## beta-Si3N4 (space group P63/m), Mg on Si's site, charge 0, spin 1, about Cs symmetry, nucleus: Mg with 4 N at 1.91 to 2.02 Å, part of the defect, 1.98 Å from the atom with the most spin
HSE06 results
remark: the isotropic part lacks core polarization
²⁵Mg Fermi contact term a_iso: 3.06 MHz
dipolar hyperfine constant b(²⁵Mg) with A∥ = a + 2b: -0.10 MHz

## periclase (MgO), P_O, charge +2, spin 1/2, about C2 symmetry, nucleus: Mg with 5 O at 1.93 to 2.18 Å and 1 P at 2.41 Å, 2.41 Å from the atom with the most spin, mean of 2 alike
PBEsol on HSE06 geometries results
remark: this charge is never the stable one; the isotropic part lacks core polarization
²⁵Mg Fermi contact term a_iso: -8.79 MHz
dipolar hyperfine constant b(²⁵Mg) with A∥ = a + 2b: -1.75 MHz

## wurtzite ZnO (space group P63mc), Mg on Zn's site next to a vacancy of Zn, charge -1, spin 1/2, about Cs symmetry, nucleus: Mg with 4 O at 1.88 to 1.98 Å, part of the defect, 3.36 Å from the atom with the most spin
DD-PBE0 on HSE06 geometries results
remark: the isotropic part lacks core polarization
²⁵Mg Fermi contact term a_iso: 0.09 MHz
dipolar hyperfine constant b(²⁵Mg) with A∥ = a + 2b: -0.09 MHz

## quartz (SiO2) (space group P3221), C_Si-Mg_Si pair, charge -1, spin 1/2, about C1 symmetry, nucleus: Mg with 4 O at 1.87 to 2.00 Å, part of the defect, 3.67 Å from the atom with the most spin
r²SCAN on HSE06 geometries results
remark: the isotropic part lacks core polarization
²⁵Mg Fermi contact term a_iso: 0.14 MHz
dipolar hyperfine constant b(²⁵Mg) with A∥ = a + 2b: -0.09 MHz

## rutile SnO2, Mg_Sn, charge 0, spin 1, about C2v symmetry, nucleus: Mg with 6 O at 2.01 to 2.22 Å, part of the defect, 2.22 Å from the atom with the most spin
HSE06 results
remark: the isotropic part lacks core polarization
²⁵Mg Fermi contact term a_iso: 1.47 MHz
dipolar hyperfine constant b(²⁵Mg) with A∥ = a + 2b: 0.12 MHz

## wurtzite GaN (space group P63mc), Mg_Ga-v_N pair, charge +1, spin 1/2, about Cs symmetry, nucleus: Mg with 3 N at 1.99 to 2.01 Å, part of the defect, 3.44 Å from the atom with the most spin
HSE06 results
remark: this charge is never the stable one; the isotropic part lacks core polarization
²⁵Mg Fermi contact term a_iso: -4.69 MHz
dipolar hyperfine constant b(²⁵Mg) with A∥ = a + 2b: -1.39 MHz

## 4H-SiC (space group P63mc), Mg_Si, 4H polytype, charge +1, spin 3/2, on the quasi-cubic site of Si, about C3v symmetry, nucleus: Mg with 4 C at 2.11 to 2.16 Å, part of the defect, 2.11 Å from the atom with the most spin
PBEsol on HSE06 geometries results
remark: the isotropic part lacks core polarization
²⁵Mg Fermi contact term a_iso: 2.86 MHz
dipolar hyperfine constant b(²⁵Mg) with A∥ = a + 2b: 0.09 MHz

## sapphire (Al2O3), Mg_Al-H_i pair, charge +2, spin 1, about C1 symmetry, nucleus: Mg with 6 O at 1.89 to 2.18 Å, part of the defect, 3.32 Å from the atom with the most spin
r²SCAN on HSE06 geometries results
remark: the isotropic part lacks core polarization
²⁵Mg Fermi contact term a_iso: -0.04 MHz
dipolar hyperfine constant b(²⁵Mg) with A∥ = a + 2b: -0.08 MHz

## monoclinic Ga2O3, Mg_Ga, charge 0, spin 1/2, on the Ga site with 6 O at a mean 2.00 Å, about C1 symmetry, nucleus: Mg with 6 O at 1.98 to 2.15 Å, part of the defect, 2.15 Å from the atom with the most spin
DD-PBE0 on HSE06 geometries results
remark: the isotropic part lacks core polarization
²⁵Mg Fermi contact term a_iso: 1.91 MHz
dipolar hyperfine constant b(²⁵Mg) with A∥ = a + 2b: -0.29 MHz

## rutile (TiO2), Mg_Ti, charge -1, spin 1/2, about Cs symmetry, nucleus: Mg with 6 O at 2.03 to 2.08 Å, part of the defect, 2.08 Å from the atom with the most spin
HSE06 results
remark: this charge is never the stable one; the isotropic part lacks core polarization
²⁵Mg Fermi contact term a_iso: 2.21 MHz
dipolar hyperfine constant b(²⁵Mg) with A∥ = a + 2b: -0.27 MHz

## wurtzite AlN, Mg_Al, charge 0, spin 1/2, about C3v symmetry, nucleus: Mg with 4 N at 1.99 to 2.25 Å, part of the defect, 2.25 Å from the atom with the most spin
r²SCAN on HSE06 geometries results
remark: the isotropic part lacks core polarization
²⁵Mg Fermi contact term a_iso: 6.74 MHz
dipolar hyperfine constant b(²⁵Mg) with A∥ = a + 2b: -1.47 MHz

## diamond cubic Si (space group Fd-3m), Mg_Si, charge -1, spin 1/2, about C3v symmetry, nucleus: Mg with 4 Si at 2.49 to 2.66 Å, part of the defect, 2.66 Å from the atom with the most spin
DD-PBE0 on HSE06 geometries results
remark: the isotropic part lacks core polarization
²⁵Mg Fermi contact term a_iso: 2.14 MHz
dipolar hyperfine constant b(²⁵Mg) with A∥ = a + 2b: -2.74 MHz